Computed values

We ran SevenNet-l3i5 (machine-learned potential) on Zr₄C₃ [R3̄m] and found that its volume per atom is 15.0 Å³/atom.

We ran PET-MAD-S 1.6 (machine-learned potential) on ordered Cd₀.₃₇₅Zn₀.₆₂₅Te [R3m] and found that its volume per atom is 30.9 Å³/atom.